DFT results

Compound, System, Functional, Remark, Result
"Ga_Si substitutional defect near the Si3N4/GaN interface, polar-face model", "1.7 Å from the Ga-face GaN (0001) interface (interface 1) into the amorphous Si3N4, bonded to 4 N", hybrid DFT (HSE06), one site in one model; one charge is only metastable; the glass itself may hold the carrier; involves a charge at which the stack's own anions bond to each other; this method missed its lab check, transition level above valence band of GaN (+1/0) 0.39 eV; transition level below conduction band of GaN (+1/0) 2.82 eV; transition level above valence band of amorphous Si3N4 (+1/0) -0.09 eV; transition level below conduction band of amorphous Si3N4 (+1/0) 4.54 eV
near-interfacial oxygen vacancy in the Al2O3/GaN(0001) system, "interface 1, GaN (0001) (Ga face)/amorphous Al2O3, d = 1.1 Å into the Al2O3", HISS, one site in one model; a metastable level in HSE06; includes a wider rearrangement of the stack; a lower structure may be missing; the same calculation in HSE06 missed its lab check, transition level above valence band of GaN (+2/+1) 3.00 eV
vacancy on the Ga site near the interface of SiO2 and GaN (1-100), "3.4 Å into the GaN from interface 2, site bonded to 4 N", DFT (r2SCAN), one site in one model; a metastable level in HSE06; the defect moves or rebonds away from this site; the same calculation in HSE06 missed its lab check, transition level above valence band of GaN (+3/0) 0.23 eV
V_Ga + 2 H near the Al2SiO5/GaN(0001) interface, "d = 3.5 Å into GaN, interface 1: Ga-polar GaN(0001)/Al2SiO5", TASK, one site in one model; a metastable level in HSE06; includes a wider rearrangement of the stack; an unsure charge correction; a broken-symmetry spin state; the same calculation in HSE06 missed its lab check, transition level above valence band of GaN (+2/+1) 0.63 eV